Calculated properties

We ran OFR2 on Ru substituting for Co in Co-Sn compound CoSn2 (I4/mcm) (1 of 8 replaced) and found that its density of states within about 0.4 eV of the Fermi level is 0.570 states/eV per atom.

When the magnesium hafnium manganese nitride Mg3HfMn2N6 (C2/m) is calculated with SevenNet-l3i5 (machine-learned potential) (remark: not the ground state), the formation energy is -0.84 eV per atom.

We ran LDA+U on rhombohedral LaCuO3 and found that its density of states within about 0.4 eV of the Fermi level is 0.252 states/eV per atom.

We ran DFT-PBEsol on the (0 0 1) face of vanadium platinum boride VPtB (Cmcm) (thickness t = 7.3 Å) and found that its surface energy is 3.14 J/m².